{"compound": "LaY₄Cu intermetallic", "space_group": "P4/mmm", "method": "DFT-r2SCAN", "cell volume per atom [Å3/atom]": 29.9}
{"compound": "tungsten phosphide WP₄", "space_group": "C2/c", "method": "DFT-PBEsol", "remark": "without LO-TO splitting", "top zone-centre optical mode [cm^-1]": 537}
{"compound": "TaAlCu₄ intermetallic", "space_group": "F-43m", "method": "r2SCAN+rVV10", "mean density of states in a window of roughly ±0.2 eV centred on EF [states/eV per atom]": 0.838}
{"compound": "SrCaCd4O6", "space_group": "C2", "method": "DFT-PBEsol", "remark": "doubtful", "mh* (harmonic average over directions) [m_0]": 0.970}